DFT results

reduced-density amorphous InGaZnO4 (ρ = 5.24 g cm⁻³), O atom (neighbours Ga at 1.87 Å (which has 4 O), In at 2.03 Å (5 O), In at 2.19 Å (5 O); 2.39 Å from the defect) at an O vacancy (charge +2; the missing O was bonded to 1 In and 2 Zn; nearest metals Zn at 2.2 Å, In at 2.4 Å, Zn at 3.0 Å, Ga at 3.1 Å and Ga at 3.2 Å) by r2SCAN (remark: not checked against measurements; a learned potential made the glass; without the cell's charged background, about 0.2 eV higher per unit of positive charge; with the core hole its sign may differ) → initial-state O 1s core-level shift (CLS) from the mean O binding energy in the defect-free film 0.90 eV, initial-state oxygen 1s core-electron binding energy minus that of the same atom without the defect 1.02 eV
AlN (aluminum nitride), Si_Al-O_N complex, lowest-energy structure taken separately for each charge by HSE06 (remark: the pair may not be bound; its two charges lie on unlike sites or axes; not checked against measurements) → transition level ε(+2/0) measured from the VBM 3.81 eV, pressure coefficient of the (+2/0) charge transition level with respect to the valence band edge 16 meV/GPa, rate of change with pressure of E_C − E_T for the (+2/0) level 28 meV/GPa
gas-phase dissociative electron attachment e⁻ + SeMe2 → SeMe⁻ + CH3 by B2GP-PLYP-D3(BJ)//ωB97X-D3(BJ) (remark: not checked against measurements) → thermochemical onset at 0 K 0.89 eV
ferroelectric orthorhombic HfO2, C_i by r2SCAN with HSE06 band edges (remark: a lower state may be missing; a charge may not be stable; such peaks were too low in GaN) → PL peak position for radiative hole capture by the +1 charge state 1.59 eV
amorphous SiO2 with 4.1 OH per 100 Å² of surface, reaction O-[C3H9Si]* + HfI4 → O-HfI3* + [C3H9Si]I at a full inhibitor layer of (dimethylamino)trimethylsilane (bound by SiMe3(NMe2) + H* → SiC3H9* + C2H7N; 2.8 per nm²), surface cell area 1.45 nm², p = 10 Pa by transition-state theory on HSE06-D3(BJ)//r2SCAN+rVV10 (remark: not checked against measurements; one patch of a glass that a learned potential made; the slab has a lower form; with estimated vibrations) → lg(r_net / s⁻¹) per site, competing pathways excluded, T = 150 °C -16.6, lg(r_net / s⁻¹) per site, competing pathways excluded, T = 250 °C -13.7, lg(r_net / s⁻¹) per site, competing pathways excluded, T = 350 °C -11.6
Si_Al–C_N pair at the 180° (10-10) domain wall in wurtzite AlN, IDB* (zigzag) domain wall, defect charge 0, positions (0.333, 0.667, 0) and (-0.333, 0.333, 0) in units of the non-polar parent lattice vectors, 93 Å² of wall per defect by HSE06 on r2SCAN+rVV10 geometries (remark: not checked against measurements) → defect-to-DW binding energy (positive means attraction) 0.057 eV, absolute value of the defect energy difference between the two domains 0.000 eV
Al atom inserted into amorphous MgAl2O4, net charge 0, mean of per-cell minimum-energy sites by HSE06 on r2SCAN geometries (remark: not checked against measurements; a learned potential made the glass; an electronic state is unsure) → E_sol (ref. free Al atom) -0.57 eV
adsorbate-free W(110), O atom (bonded to C, and to 2 W of the surface) of intact adsorbed EtCOOH, surface coverage 0.88 nm⁻² by PBEsol ΔSCF on r2SCAN+rVV10 geometries (remark: its lab check passed, but had no case like this) → BE(O 1s) relative to the Fermi edge with single-line experimental calibration 531.79 eV
a stack of SiO2 on 4H-SiC(1-100), interface 1 by HSE06 (remark: one small model of the interface; this method missed its lab check) → valence band offset (VBM of 4H-SiC less that of amorphous SiO2) 2.15 eV, conduction band offset (CBM of amorphous SiO2 less that of 4H-SiC) 2.19 eV
gas-phase EI fragmentation MoCl2Br + e⁻ → [MoClBr]⁺ + Cl + 2e⁻ by PBE0-D3(BJ)//ωB97X-D3(BJ) (remark: not checked against measurements) → thermochemical onset at 0 K 12.46 eV
Cd-substituted wurtzite ZnO (25% cation-site substitution), (0001) film, biaxial strain ε = -2%, one quasi-random cation arrangement in a Zn36Cd12O48 cell by r2SCAN+rVV10 (remark: not checked against measurements) → static dielectric tensor component ε_11 = ε_22 at constant strain (3 ∥ c) 9.53, clamped static relative permittivity along the c axis 10.18
β-Si3N4(0001) termination carrying 6.0 NH2 + 6.0 NH per nm², adsorbed product of the step Hf-N-H* + AlMe3 → Hf-N-AlMe2* + CH4 (earlier: HfCl4 binds at N-H and loses Cl as HCl, then NH3 replaces the grafted group's Cl with NH2, releasing HCl (three times)), surface coverage 0.67 nm⁻² by r2SCAN on r2SCAN+rVV10 geometries (remark: the product may have lower forms) → change in vacuum level on adsorption (after minus before) 1.06 eV
the reaction SiClN(CH3)2* → SiN(CH3)2* + Cl* on Mo/Si-terminated tetragonal MoSi2(110) by optB88-vdW//rev-vdW-DF2 (remark: not checked against measurements) → reaction energy for separately adsorbed reactants and products -0.08 eV
α-Al2O3, v_O-C_O complex, charge -1, spin 1/2, about C1 symmetry, nucleus: Al with 5 O at 1.85 to 1.99 Å, 3.27 Å from the atom with the most spin by DD-PBE0 on HSE06 geometries → ²⁷Al C_Q 6.25 MHz, ∫(ρ↑ − ρ↓) dV over the atom's Voronoi cell 0.188 electrons
clean copper (111) surface, reaction [C4H9S]* + Hf(NEtMe)4 → NEtMe* + [C4H9S]Hf(NEtMe)3* (Hf(NEtMe)4 = tetrakis(ethylmethylamido)hafnium) at a full inhibitor layer of butanethiol (bound by BuSH → C4H9S* + ½ H2; 6.1 per nm²), surface cell area 1.48 nm², p = 10 Pa by transition-state theory on r2SCAN+rVV10 (remark: not checked against measurements; a higher saddle may lie on the way; a surface atom is drawn up, over an unknown barrier; an inhibitor lifts off the surface, over an unknown barrier; from a constrained structure, not a true saddle; with estimated vibrations) → log10 of the prefactor of the reaction from the adsorbed state in s⁻¹ at 250 °C 12.4, log10 of the rate constant from the adsorbed state in s⁻¹ at 250 °C -13.0
Cl-covered Nb(110) (3.3 Cl atoms per nm² on the terrace), etch step *NbCl3 + *Cl → NbCl4(g) (the Nb is an adatom, and takes Cl from the terrace), 1.23 nm² slab cell by rev-vdW-DF2//r2SCAN+rVV10 (remark: not checked against measurements; the open-shell product is less sure) → ΔE_r for forming the separated products 5.39 eV, desorption energy of the product molecule 5.23 eV
reaction Rh(MeCp)(chd)(g) + 33/2 H2(g) → Rh(s) + 12 CH4(g), chd: 1,3-cyclohexadiene by ωB97M(2) with measured sublimation enthalpies (remark: the same calculation in ωB97M-V missed its lab check) → ΔH(298 K) of reaction -11.65 eV
reaction MoH2Cp2* → MoH2(Cp)* + (Cp)* on Mo(110) precovered with 4.6 NH per nm², slab cell with a surface area of 1.75 nm² by harmonic transition-state theory on optB88-vdW//rev-vdW-DF2 (remark: the same calculation in rev-vdW-DF2 missed its lab check on clean surfaces' barriers; may be too fast, as any rise to the separated fragments isn't counted) → log10(k_f/s⁻¹) at 200 °C 10.4, log10(k_f/s⁻¹) at 300 °C 10.9, log10(k_f/s⁻¹) at 400 °C 11.2, decadic logarithm of the reactive sticking coefficient at 300 °C in the absence of blocking by the layer 0.0
C2H2 on the Al-terminated (110) surface of Al3Ta by rev-vdW-DF2 (remark: this method missed its lab check on binding energies) → ΔG of adsorption at 200 °C and a pressure of 10 Pa, harmonic adsorbate model -0.53 eV, ΔG of adsorption at 300 °C and a pressure of 10 Pa, harmonic adsorbate model -0.27 eV, ΔG of adsorption at 400 °C and a pressure of 10 Pa, harmonic adsorbate model -0.01 eV
the gas-phase reaction SeMe(hmds) → SeMe + hmds, hmds: bis(trimethylsilyl)amido by a collision-limit estimate on ωB97M(2)//PBE0-D3(BJ) (remark: not checked against measurements) → log10(k∞,max/s⁻¹) at 200 °C -9.9, log10(k∞,max/s⁻¹) at 300 °C -4.7, log10(k∞,max/s⁻¹) at 400 °C -1.1
gaseous RhMe(CO)2, name: dicarbonyl(methyl)rhodium by PBE0-D3(BJ)//ωB97X-D3(BJ) (remark: not checked against measurements) → vertical IP 8.40 eV, AIE 7.88 eV, E(neutral) − E(anion) with both at the neutral equilibrium geometry 0.96 eV, adiabatic electron affinity E_ea 1.36 eV, vertical electron detachment energy of the anion 1.79 eV
intermetallic Ba7Al13 in P-3m1, #164, r2SCAN-optimized geometry by HSE06 → specific Sharvin conductance, (0001) plane 0.100 ×10¹⁵ S/m², specific Sharvin conductance, (10-10) plane 0.253 ×10¹⁵ S/m², specific Sharvin conductance, (11-20) plane 0.249 ×10¹⁵ S/m², specific Sharvin conductance, (10-11) plane 0.247 ×10¹⁵ S/m²
the gas-phase dissociation SeMeCl⁺ → SeMe + Cl⁺ by ωB97M-V//ωB97X-D3(BJ) (remark: not checked against measurements) → ΔE_diss(0 K) 6.84 eV
single Hf adatom on suspended graphene containing a triple vacancy, at the highest point of the minimum-energy path through the sheet by r2SCAN+rVV10 → absolute out-of-plane displacement from the sheet mid-plane 0.01 Å, Bader charge of Hf 2.16 e, Hirshfeld magnetic moment of Hf 0.00 μB, net magnetic moment (spin) 0 μB, closest Hf–C distance 2.08 Å, E_def of the sheet 2.74 eV
the aqueous cleavage of the In-N bond of In(OH)2(H2O)-NHIn(OH)2(H2O) (a cluster model of InN) by HCl, 3 further explicit waters, etchant at 1 mol/L, its parts already together, a path on which the metal first binds the new group by PBE0-D3(BJ)/SMD//B3LYP-D4 (remark: this method missed its lab check; no saddle was found, so a constrained structure stands in for it; includes the metal's uptake of water; the metal may hold too few waters; forms with a further bridge, which can be much lower, were left out) → relative Gibbs energy of TS1 (In-Cl formation, 25 °C, separated reactants taken as zero) -56.9 kJ mol⁻¹
Hf0.5Zr0.5O2:N in the monoclinic P21/c phase, N on 3.12% of the anion sublattice, compensating V_O on 1.56% of sites, fully relaxed, single Hf16Zr16O61N2 SQS by PBEsol (remark: not checked against measurements) → ΔE relative to the polar Pca2_1 phase -64.0 meV per formula unit
amorphous indium gallium zinc oxide with an atomic ratio of In:Ga:Zn = 1:3:2, In atom (bonded to 5 O at 2.07 to 2.23 Å), pristine structure from quench run 7 by r2SCAN with semicore states (remark: such values missed their lab check, which had only other elements; a learned potential made the glass) → ¹¹⁵In quadrupolar coupling constant C_Q -243 MHz
gaseous PdI⁺, cation of: palladium monoiodide by ωB97M-V//ωB97X-D3(BJ) (remark: a ground state's spin is unsure) → ground-state 2S + 1 value 3
acid hydrolysis of the Si–N bond in the SiCN cluster model Si(CH3)(NH2)2-NHSiH3 by aqueous H3O⁺, explicit solvation by 3 further H2O, 1 mol dm⁻³ etchant, by an associative mechanism by ωB97M-V/C-PCM//B3LYP-D4 (remark: this method missed its lab check; in ωB97M-V/SMD it lies below a neighboring minimum, so is no barrier from that side) → Gibbs free energy change from the isolated reactants to the second transition state (hydrogen transfer) at 25 °C -9.2 kJ mol⁻¹
ZnO (zinc oxide), Hf_Zn, charge +2, atom: O with 1 Hf at 1.97 Å and 3 Zn at 2.08 Å, 2.0 Å from the defect by HSE06 ΔSCF on r2SCAN geometries (remark: such values missed their lab check) → O 1s core-electron binding energy shift (ΔCEBE) relative to the pristine lattice 1.70 eV
amorphous In-Ga-Zn oxide (In:Ga:Zn = 5:1:3), In atom (bonded to 5 O; to 6 O without the defect; 2.47 Å from the defect) at an O vacancy (charge +2; the missing O was bonded to 3 In and 1 Zn; nearest metals Zn at 2.1 Å, In at 2.5 Å, In at 2.8 Å, In at 2.9 Å and Zn at 3.2 Å) by LAK on r2SCAN geometries (remark: such values missed their lab check, which had only other elements; a learned potential made the glass; includes a lasting rearrangement of the glass) → ¹¹⁵In quadrupolar coupling constant C_Q 211 MHz
polar orthorhombic ZrO2 (space group 29) with cation-site Y at 6.25% and compensating O vacancies on 1.56% of the O sublattice, biaxially strained (+2%) (111) film, single Zr30Y2O63 SQS, coherent polarization reversal by exchange of the polar and nonpolar spacer layers by r2SCAN (remark: the same calculation in r2SCAN+rVV10 missed its lab check; real films switch at far lower fields) → ideal coercive field from the steepest point of the switching energy profile, forward 4.6 MV/cm, E_c (intrinsic, max. path slope, backward) 2.6 MV/cm